Calculated properties

* BeCAs2 (I-42d): PBE0-1/3 theoretical minimum direct energy gap 1.219 eV
* Al4Se4TeS (Pmm2), -1.5% equibiaxial strain in (100): M05-2X theoretical minimum direct energy gap 5.614 eV
* SbCl5 (P2_1/c): rVV10 theoretical minimum direct energy gap 1.218 eV
* In2Ga4PSb5 (Cm), keeping the In2Al4PSb5 lattice: HSE theoretical minimum direct energy gap 0.406 eV
* pyrochlore In2Si2O7, -1% equibiaxial strain in (001): revM06 theoretical minimum direct energy gap 6.541 eV
* Cd2HfTiO6 (R3), -1.5% [0001] uniaxial strain: DSH theoretical minimum direct energy gap 5.578 eV
* LiTiNO (Pmmn): LDA theoretical minimum direct energy gap 1.039 eV
* Li2BaPH (Cmcm): GW (G₀W₀@HSE06) theoretical minimum direct energy gap 2.435 eV